Calculated properties

orthorhombic RbKPdSe2 in Imm2 by r2SCAN+rVV10 => mean Bader basin volume (Rb) 26.6 Å³, mean Bader basin volume (K) 22.0 Å³, mean Bader basin volume (Pd) 22.9 Å³, mean Bader basin volume (Se) 33.6 Å³
tetragonal MgTi2CoIr2Ga2 in P-4m2 by DFT (r2SCAN) => shear modulus 73.5 GPa, Young's modulus 194 GPa, Poisson ratio 0.32, density 10.2 g/cm³, hydrostatic bulk modulus 177 GPa, universal anisotropy index 2.0